Crystal & Symmetry & System & Method & Remark & Result \\
\hline
Ni2CoRu & Imm2, No. 44 & - & DFT (PBEsol) & - & D(E) averaged from about 0.2 eV below to about 0.2 eV above E_F 1.500 states/eV per atom; ⟨v_F⟩ 2.192 10⁵ m/s; spin polarisation of the electronic states near the Fermi level -11.27 %; maximum local spin moment 1.520 Bohr magnetons \\
SnAu4Sc & F-43m, No. 216 & - & SevenNet-0 (machine-learned potential) & - & formation energy per atom -0.33 eV/atom \\
Al3Ga3Sb2PAs3 & Cm, No. 8 & uniaxial [100] strain of +3% & DFT (PBEsol) & - & mean atomic volume 24.6 Å³/atom \\
C2H7N3S2 & P-1, No. 2 & at 1 gigapascals & DD-r²SCANH & - & calculated band gap 3.23 eV \\
Pd2Ag2Ba2Sb3 & I-4m2, No. 119 & - & PET-OMat-S (machine-learned potential) & without LO-TO splitting & top zone-centre optical mode 181 1/cm \\
SbNi7O12 & Cm, No. 8 & - & PBE+U & - & mean atomic volume 10.0 Å³/atom \\
InB4N2Sb3 & R3m, No. 160 & - & PET-OMat-S (machine-learned potential) & doubtful: it includes the strain energy of another functional's geometry & formation energy per atom 0.63 eV/atom \\
Ga2AgAu & Cmcm, No. 63 & - & DFT (PBEsol) & - & mean atomic volume 16.9 Å³/atom \\
LaHI2 & P6_3/mmc, No. 194 & - & vdW-DF & - & wavenumber of the lowest-lying optical phonon at the Brillouin zone centre (negative if imaginary) 10.46 1/cm \\
ZnHg4SeTe4 & I-4m2, No. 119 & +2% biaxial (001) strain at constant perpendicular cell length & SOGGA & - & calculated band gap 0.00 eV \\
C16H12N8Se2 & P-1, No. 2 & - & SOGGA & doubtful & m_h* (harmonic average over directions) 3.868 m_0 \\
BaSiO3 & R-3m & -1.5% biaxial strain in the (0001) plane & HSE06 hybrid DFT & - & calculated band gap 5.83 eV \\
Cu4HgS5 & I-4, No. 82 & - & DFT-LDA & - & D(E) averaged from about 0.2 eV below to about 0.2 eV above E_F 0.731 states/eV per atom \\
LiH4PCO3 & P2_1/c, No. 14 & uniaxial [010] strain of -2.4% & HSE06+D3(BJ) & - & calculated minimum direct band gap 7.946 eV; m_h* (harmonic average over directions) 4.280 m_0; strain energy 0.689 meV/atom; longitudinal stress in uniaxial tension (+) or compression (−) -0.958 GPa \\
AlPdAg2Sc4 & R-3m, No. 166 & - & SevenNet-0 (machine-learned potential) & - & compression modulus 80 GPa \\
V5Si & Cmmm, No. 65 & - & PET-MAD-S 1.6 (machine-learned potential) & - & VRH shear modulus G 64.30 GPa; Hill Young's modulus E_H 171.9 GPa; Poisson's ratio (Voigt–Reuss–Hill average) 0.336; aggregate compressional wave velocity V_P 6.622 km s⁻¹; polycrystalline transverse sound velocity 3.288 km s⁻¹; Debye temperature from elastic constants 465.4 K \\